Calculated properties

[DFT-PBE] NiPdGe₂ (Pmn2₁), uniaxially strained by +3% along [010]: average volume per atom = 15.3 Å3/atom
[MACE-MPA-0 (machine-learned potential)] Rb6PbO5 (I4mm): formation energy from the elements = -1.17 eV per atom